Simulation summary

[r2SCAN+rVV10] Na4MgWO6(0 0 1) (P-1, #2) (remark: may be polar): surface energy = 1.2 J/m²
[r2SCAN, at 300 K with vibrations] TiGeO4 (Cmmm, #65): volume at 300 K with vibrations by r2SCAN = 9.99 Å³ per atom
[HSE] Ga6AlAs7 (R3): computed band gap = 1.6 eV
[r²SCAN] Cu3ZrO5 (P2/c, #13): volume = 11 Å³ per atom
[r²SCAN] Cu3InO3 (P-1, #2): volume = 13 Å³ per atom
[r2SCAN+U] SrCoO2 (Fdd2, #43): energy of formation = -2.1 eV per atom
[r²SCAN] Lu2Y2FeCo3C4 (P-4m2): volume = 15 Å³ per atom
[r²SCAN] Ga2MoO6 (P63/mcm): net moment = 0.0 μB per atom
[r2SCAN+U] AuCrTiMoO6 (P21/c): volume = 12 Å³ per atom
[r²SCAN] TiMo2In (Cmc2_1, #36): energy of formation = -0.1 eV per atom
[r2SCAN+rVV10] MnRh3Sb4 (P6_3/mmc, #194): largest atomic moment = 3.92 μB, magnetisation = 0.00 T, size of the spin polarisation at Fermi level = 0.00 %, lead of parallel spins over the best other order = -27 meV per magnetic atom
[r2SCAN+rVV10] molybdenum triselenide (Immm, #71): volume = 31 Å³ per atom
[r²SCAN] Ga2TiO5 (Cmcm): net moment = 0.0 μB per atom
[r²SCAN] Mg3SbN (Pm-3m, #221): volume = 16 Å³ per atom
[GGA-PBEsol] Ti3NbCo8Al4 (Pm-3m): density = 6.95 g/cm³, energy above competing phases = 3 meV/atom, states at Fermi level = 0.44 per eV per atom
[HSE] Rb3Fe2GaO6 (P2_1, #4): energy of formation = -1.8 eV per atom